Computed values

crystal  space group  theory  result
PdNi₂Te₃  P2₁/m  r2SCAN+rVV10  electrons per atom (filled shells, Te 5p) 4.2; band centre from the Fermi level (filled shells, Te 5p) -3.71 eV
CoGeAs  P2₁/c  DFT (r2SCAN)  electrons per atom (filled shells, Co 3d) 7.9; band centre from the Fermi level (filled shells, Co 3d) -1.78 eV; electrons per atom (filled shells, Ge 4s) 1.5; band centre from the Fermi level (filled shells, Ge 4s) -8.07 eV; electrons per atom (filled shells, Ge 4p) 2.6; band centre from the Fermi level (filled shells, Ge 4p) -3.50 eV
NpRbCsS₃  C2/c  r2SCAN+rVV10  electrons per atom (filled shells, Cs 5p) 6.0; band centre from the valence band top (filled shells, Cs 5p) -8.32 eV; electrons per atom (filled shells, Rb 4p) 6.0; band centre from the valence band top (filled shells, Rb 4p) -10.47 eV; electrons per atom (filled shells, Np 6d) 2.4; electrons per atom (filled shells, Np 5f) 3.9
GaFe₁₄V  Cmmm  DFT (r2SCAN)  electrons per atom (filled shells, Ga 4p) 3.0; band centre from the Fermi level (filled shells, Ga 4p) -3.89 eV
ScInGe  Cmcm  DFT (r2SCAN)  electrons per atom (filled shells, Sc 3d) 1.9; band centre from the Fermi level (filled shells, Sc 3d) -1.90 eV; electrons per atom (filled shells, In 5s) 1.1; band centre from the Fermi level (filled shells, In 5s) -6.03 eV; electrons per atom (filled shells, In 5p) 2.1; band centre from the Fermi level (filled shells, In 5p) -4.18 eV
MnAgZn6  P4/mmm  DFT (r2SCAN)  electrons per atom (filled shells, Mn 3d) 5.9; band centre from the Fermi level (filled shells, Mn 3d) -2.92 eV; electrons per atom (filled shells, Ag 4d) 9.8; band centre from the Fermi level (filled shells, Ag 4d) -5.81 eV; electrons per atom (filled shells, Zn 3d) 10; band centre from the Fermi level (filled shells, Zn 3d) -7.93 eV
SnAl₂AuBa  I4mm  DFT (r2SCAN)  electrons per atom (filled shells, Sn 5s) 1.4; band centre from the Fermi level (filled shells, Sn 5s) -7.39 eV; electrons per atom (filled shells, Sn 5p) 3.2; band centre from the Fermi level (filled shells, Sn 5p) -2.63 eV
PuBr₃F  P1  r2SCAN+rVV10  electrons per atom (filled shells, F 2p) 5.4; band centre from the valence band top (filled shells, F 2p) -4.63 eV
TbNiGa  Pnma  DFT (r2SCAN)  electrons per atom (filled shells, Ga 4p) 2.4; band centre from the Fermi level (filled shells, Ga 4p) -2.42 eV
Pt₂CrNb  P4/mmm  DFT (r2SCAN)  electrons per atom (filled shells, Nb 4d) 4.2; band centre from the Fermi level (filled shells, Nb 4d) -2.92 eV; electrons per atom (filled shells, Cr 3d) 5.0; band centre from the Fermi level (filled shells, Cr 3d) -1.88 eV; electrons per atom (filled shells, Pt 5d) 8.8; band centre from the Fermi level (filled shells, Pt 5d) -4.16 eV
Pt₃Pd₄P₂  P1̄  DFT (r2SCAN)  electrons per atom (filled shells, Pd 4d) 9.2; band centre from the Fermi level (filled shells, Pd 4d) -2.88 eV; electrons per atom (filled shells, Pt 5d) 8.9; band centre from the Fermi level (filled shells, Pt 5d) -3.33 eV; electrons per atom (filled shells, P 3p) 3.4; band centre from the Fermi level (filled shells, P 3p) -5.58 eV
In₅NbTi₄  P4/mmm  DFT (r2SCAN)  electrons per atom (filled shells, Ti 3d) 2.9; band centre from the Fermi level (filled shells, Ti 3d) -1.19 eV; electrons per atom (filled shells, Nb 4d) 4.3; band centre from the Fermi level (filled shells, Nb 4d) -2.10 eV; electrons per atom (filled shells, In 5s) 1.1; band centre from the Fermi level (filled shells, In 5s) -6.35 eV